bixbyite In2O3, bismuth dopant on an indium site (Bi_{In}), at the 24d position, 6 × O at ⟨d⟩ = 2.19 Å
functional: DFT-r2SCAN
nearest-neighbor Bi-O distance (charge state +2): 2.10 angstrom
off-centre displacement of the Bi atom at charge +2: 0.02 angstrom
nearest-neighbor Bi-O distance (charge state +1): 2.19 angstrom
off-centre displacement of the Bi atom at charge +1: 0.00 angstrom
nearest-neighbor Bi-O distance (charge state 0): 2.26 angstrom
off-centre displacement of the Bi atom at charge 0: 0.02 angstrom

adsorbate-free W(110), surface W atom (bonded to H and 10 W, and to C and Si of the adsorbate; 0.1 Å above the adsorbate-free surface's top heavy atom; one of 2 alike) beside the adsorbed product of the step SiMe3(NMe2) → SiMe3* + NMe2*, coverage = 0.88/nm2
functional: r2SCAN ΔSCF on r2SCAN+rVV10 geometries
remark: its lab check passed, but had no case like this; the product may have lower forms
W 4f7/2 core-level binding energy relative to EF (calibrated against one experimental peak): 31.32 eV
ΔBE(W 4f7/2) vs. the substrate peak: -0.07 eV
W 4f7/2 core-level shift excluding final-state screening, relative to the same line of the substrate: 0.08 eV
final-state component of the W 4f7/2 CLS (referenced to the substrate line): -0.15 eV

vapor-phase conversion of MoO2I2 and CO to MoOI2 and CO2 via oxygen transfer
functional: PBE0-D3(BJ)//ωB97X-D3(BJ)
remark: the same calculation in ωB97M-V missed its lab check on activation energies
enthalpy barrier at 298 K with respect to the free reactants on the singlet potential energy surface: 92.4 kJ/mol

the reaction CH2NH2* → CH2* + NH2* on Si-terminated TaSi2(10-12)
functional: rev-vdW-DF2
r(C···N) of the scissile bond in the transition structure: 2.08 angstrom
modulus of the imaginary harmonic frequency of the transition structure on a rigid slab: 385 cm^-1
net adsorbate charge at the transition state from Bader analysis: -0.87 e
ΔE_ZPE‡ for the forward reaction: -0.14 eV